Simulation summary

- inward diffusion of Cl at the Co/Si-terminated CoSi2(110) surface, 1.2 Cl atoms/nm², from its most stable site up to 2.15 Å deep to that 2.15 to 4.3 Å deep: r2SCAN+rVV10 on rescaled rev-vdW-DF2 geometries (remark: not checked against measurements; metastable, as a structure with a displaced host atom lies over 1 eV lower; a lower route may have been missed; the saddle leads to a state with a displaced host atom; not the effective barrier, as the route passes a lower minimum that would trap the atom) energy of the saddle point relative to the starting site, without zero-point energy -0.01 eV
- Mo3Si (trimolybdenum silicide) (Pm-3n, cubic), Fe_Mo: r2SCAN meta-GGA net Bader charge of iron 0.21 e, atomic magnetic moment of iron 2.53 μ_B, Ω_rel -2.7 Å3, minimum Fe-Mo distance 2.43 Å, minimum Fe-Si distance 2.68 Å